Computed values

In experiments on Cs2O (R-3m), the electron affinity is 0.6 eV (approximate). Calculations on the (11-20) surface of Cs2O (R-3m) (10.7 Å film) with PBE yield a conduction band minimum below the vacuum level of 1.56 eV. Calculations on Pd3Pt2NiSiGe2 (Pm) with MACE-MPA-0 (machine-learned potential) yield an E_f of -0.53 eV atom⁻¹. Calculations on monoclinic SnGeSb4Te8 (Cm) with HSE06@PBE (remark: doubtful: the step to a band edge, which was taken from another method's bands, may not hold here) yield a calculated energy band gap of 0.24 eV. With LDA, we obtain for a (100)-oriented film of WIr (around 11 angstroms thick, outermost iridium swapped out for rhodium) a DOS within ~0.2 eV of EF of 0.756 states/eV per atom. With PBE+D3(BJ), we obtain for a free-standing 2D crystal of trigonal TlGaSeTe (P-3m1) (3-layer stack) a cleavage energy Ecl of 0.36 J/m². With PBE, we obtain for a (001)-oriented film of HfO2 (around 8 angstroms thick, outermost hafnium swapped out for tungsten) a conduction band minimum below the vacuum level of 3.55 eV. With r2SCAN, we obtain for the point defect P(S) (site 2 of 3) in monoclinic TiSn3S4Se4 (Cm) (1 out of 8) a cell length a of 13.06 angstrom, a unit cell dimension b of 7.569 angstrom, a c of 7.688 angstrom, a mean distance between the dopant and its 3 nearest neighbours of 2.350 angstrom and a relative variation of the volume per atom of 4.780 %. With PBE, we obtain for Au substituting for Pb in galena (PbS) (Fm-3m) (6.25% Au) a cell length a of 6.014 angstrom, a mean distance between the dopant and its 6 nearest neighbours of 3.038 angstrom and a relative variation of the volume per atom of 0.331 %. Calculations on MoSeTe (P-6m2) with LDA yield a calculated maximum gap around the Fermi energy of 0.606 eV and a calculated E_LUMO − E_HOMO of 0.606 eV. Calculations on BaSrTe4O12 (Amm2) with r2SCAN yield a crystallographic density Dx of 5.936 g/cm3, an average nearest-neighbor distance of 2.004 angstrom, a cell length a of 7.355 angstrom, a unit cell dimension b of 5.577 angstrom, a c of 12.65 angstrom and an average distance d_avg from Ba to the 10 nearest atoms of 2.965 angstrom. With PBEsol, we obtain for cubic Hg4Te3S (P-43m) a cell length a of 6.363 angstrom. In the lab, ZnS (P63mc) shows a band gap of 3.91 eV (2H, 2 K, gap at Gamma). With PBE, we obtain for wurtzite ZnS (P63mc) a calculated energy band gap of 2.29 eV.